DFT results

MS-B86bl predicts that ordered Al0.5In0.5Se (space group P4/mmm, tetragonal) (superlattice with a 1 + 1 repeat) has a ΔH_f of -0.29 eV per atom.

MACE-MPA-0+D3(BJ) (machine-learned potential) gives ordered MgSn0.5Ge0.5O3 (space group C2/m, monoclinic) (superlattice with a 1 + 1 repeat) a ΔH_f of -2.23 eV per atom.

r²SCAN+D4 gives BiCdSrH (space group P4/nmm, tetragonal) a ΔH_f of -0.57 eV per atom.

HSE gives La2MgC2 (space group I4/mmm, tetragonal) (remark: doubtful: it includes the strain energy of another functional's geometry) a ΔH_f of 0.10 eV per atom.

GGA-PBEsol predicts that ordered Ta0.5Nb0.5Fe2Pt (space group P4/mmm, tetragonal) (superlattice with a 1 + 1 repeat) has a ΔH_f of -0.33 eV per atom.

PET-OMat-S (machine-learned potential) predicts that Ga2Al2WCrTi4 (space group Pm, monoclinic) (superlattice with a 4 + 4 repeat) has a ΔH_f of -0.21 eV per atom.

AM05 gives ZrCo2Ge2 (space group I4/mmm, tetragonal) (remark: doubtful: it includes the strain energy of another functional's geometry) a ΔH_f of -0.57 eV per atom.

GGA-PBEsol predicts that PtNbSi (space group Pnma, orthorhombic) has a ΔH_f of -0.88 eV per atom.

GGA-PBEsol predicts that CoLa (space group P63/mmc, hexagonal) has a ΔH_f of -0.08 eV per atom.

optB86b-vdW predicts that alpha-silver aluminium oxide (remark: doubtful: it includes the strain energy of another functional's geometry) has a ΔH_f of -2.18 eV per atom.

r²SCAN predicts that Hf2CTe (space group R3m) has a ΔH_f of -0.95 eV per atom.

HSE gives Al4NiPt2Co (space group Pmmm, orthorhombic) (remark: doubtful: it includes the strain energy of another functional's geometry) a ΔH_f of -0.90 eV per atom.

RPA@r²SCAN predicts that CaMg2S3 (space group P-3m1) has a ΔH_f of -2.03 eV per atom.

AM05 predicts that GaInZnCu4Mn (space group P4/mmm, tetragonal) (superlattice with a 1 + 1 repeat) (remark: doubtful: it includes the strain energy of another functional's geometry) has a ΔH_f of 0.00 eV per atom.

GGA-PBEsol gives TiHfCSi (space group Pm, monoclinic) a ΔH_f of -0.76 eV per atom.

GGA-PBEsol gives AuNiIr3 (space group P2/c, monoclinic) (superlattice with a 2 + 2 repeat) a ΔH_f of 0.17 eV per atom.